DFT results

Formula, Theory, Remark, Result
single Mn atom adsorbed at the B step edge (triangular microfacet) of Rh(111), r²SCAN+rVV10, this method missed its lab check on barriers; the slab's magnetism may be an artefact, "hopping barrier on the upper terrace 0.119 eV; hopping barrier along the step's foot 0.339 eV; barrier for descending the step by a hop, from its upper edge 0.628 eV; Ehrlich-Schwoebel barrier by a hop (descent saddle less terrace saddle) 0.607 eV; barrier for descending the step by exchange, from its upper edge 0.541 eV; Ehrlich-Schwoebel barrier by exchange (descent saddle less terrace saddle) 0.520 eV"
single Zn adatom at a close-packed step of Au(100), PBEsol, the same calculation in r2SCAN+rVV10 missed its lab check on barriers, "hopping barrier on the upper terrace 0.713 eV; hopping barrier along the step's foot 0.548 eV; barrier for descending the step by a hop, from its upper edge 0.781 eV; Ehrlich-Schwoebel barrier by a hop (descent saddle less terrace saddle) 0.103 eV; barrier for descending the step by exchange, from its upper edge 0.541 eV; Ehrlich-Schwoebel barrier by exchange (descent saddle less terrace saddle) -0.136 eV"
isolated Sn adatom at the A-type step (square microfacet) of Ru(0001), r²SCAN+rVV10, this method missed its lab check on barriers; the slab's magnetism may be an artefact, "hopping barrier on the upper terrace 0.142 eV; hopping barrier along the step's foot 0.526 eV; barrier for descending the step by a hop, from its upper edge 0.324 eV; Ehrlich-Schwoebel barrier by a hop (descent saddle less terrace saddle) 0.435 eV"
single Ti adatom at a close-packed step of Ta(110), PBEsol, the same calculation in r2SCAN+rVV10 missed its lab check on barriers; functionals disagree on its spin, "hopping barrier on the upper terrace 0.256 eV; hopping barrier along the step's foot 0.341 eV; barrier for descending the step by a hop, from its upper edge 1.455 eV; Ehrlich-Schwoebel barrier by a hop (descent saddle less terrace saddle) 1.149 eV; barrier for descending the step by exchange, from its upper edge 0.612 eV; Ehrlich-Schwoebel barrier by exchange (descent saddle less terrace saddle) 0.305 eV"
a single Cr adatom at a B step (with a triangular microfacet) of Ag(111), PBEsol, the same calculation in r2SCAN+rVV10 missed its lab check on barriers, "hopping barrier on the upper terrace 0.039 eV; hopping barrier along the step's foot 0.277 eV; barrier for descending the step by a hop, from its upper edge 0.470 eV; Ehrlich-Schwoebel barrier by a hop (descent saddle less terrace saddle) 0.436 eV; barrier for descending the step by exchange, from its upper edge 0.160 eV; Ehrlich-Schwoebel barrier by exchange (descent saddle less terrace saddle) 0.125 eV"
a single Sb adatom at a close-packed step of Pt(100), PBEsol, the same calculation in r2SCAN+rVV10 missed its lab check on barriers, "hopping barrier on the upper terrace 1.204 eV; hopping barrier along the step's foot 0.640 eV; barrier for descending the step by a hop, from its upper edge 1.288 eV; Ehrlich-Schwoebel barrier by a hop (descent saddle less terrace saddle) 0.176 eV; barrier for descending the step by exchange, from its upper edge 1.446 eV; Ehrlich-Schwoebel barrier by exchange (descent saddle less terrace saddle) 0.333 eV"
isolated Co adatom at the A-type step (square microfacet) of Re(0001), RPBE, the same calculation in r2SCAN+rVV10 missed its lab check on barriers; functionals disagree on its spin, "hopping barrier on the upper terrace 0.320 eV; hopping barrier along the step's foot 0.905 eV; barrier for descending the step by a hop, from its upper edge 0.632 eV; Ehrlich-Schwoebel barrier by a hop (descent saddle less terrace saddle) 0.333 eV; barrier for descending the step by exchange, from its upper edge 0.781 eV; Ehrlich-Schwoebel barrier by exchange (descent saddle less terrace saddle) 0.482 eV"
a single Mn adatom at a B step (with a triangular microfacet) of Ir(111), RPBE, the same calculation in r2SCAN+rVV10 missed its lab check on barriers, "hopping barrier on the upper terrace 0.172 eV; hopping barrier along the step's foot 0.367 eV; barrier for descending the step by a hop, from its upper edge 0.380 eV; Ehrlich-Schwoebel barrier by a hop (descent saddle less terrace saddle) 0.241 eV; barrier for descending the step by exchange, from its upper edge 0.899 eV; Ehrlich-Schwoebel barrier by exchange (descent saddle less terrace saddle) 0.760 eV"
single Ir atom adsorbed at the B step edge (triangular microfacet) of Zr(0001), PBEsol, the same calculation in r2SCAN+rVV10 missed its lab check on barriers, "hopping barrier on the upper terrace 0.386 eV; hopping barrier along the step's foot 0.082 eV; barrier for descending the step by a hop, from its upper edge 2.003 eV; Ehrlich-Schwoebel barrier by a hop (descent saddle less terrace saddle) 1.560 eV; barrier for descending the step by exchange, from its upper edge 0.215 eV; Ehrlich-Schwoebel barrier by exchange (descent saddle less terrace saddle) -0.228 eV"
isolated Zr adatom at the A-type step (square microfacet) of Al(111), PBEsol, "the same calculation in r2SCAN+rVV10 missed its lab check on barriers; the adatom is metastable, as it's lower once it enters or rearranges the surface", "hopping barrier on the upper terrace 0.153 eV; hopping barrier along the step's foot 0.258 eV; barrier for descending the step by a hop, from its upper edge 1.341 eV; Ehrlich-Schwoebel barrier by a hop (descent saddle less terrace saddle) 1.188 eV; barrier for descending the step by exchange, from its upper edge 0.184 eV; Ehrlich-Schwoebel barrier by exchange (descent saddle less terrace saddle) 0.031 eV"
single Au atom adsorbed at the B step edge (triangular microfacet) of Hf(0001), r²SCAN+rVV10, this method missed its lab check on barriers; the slab's magnetism may be an artefact, "hopping barrier on the upper terrace 0.235 eV; hopping barrier along the step's foot 0.399 eV; barrier for descending the step by a hop, from its upper edge 0.684 eV; Ehrlich-Schwoebel barrier by a hop (descent saddle less terrace saddle) 0.501 eV"
single In adatom at a close-packed step of W(110), RPBE, the same calculation in r2SCAN+rVV10 missed its lab check on barriers, "hopping barrier on the upper terrace 0.166 eV; hopping barrier along the step's foot 0.205 eV; barrier for descending the step by a hop, from its upper edge 0.346 eV; Ehrlich-Schwoebel barrier by a hop (descent saddle less terrace saddle) 0.217 eV"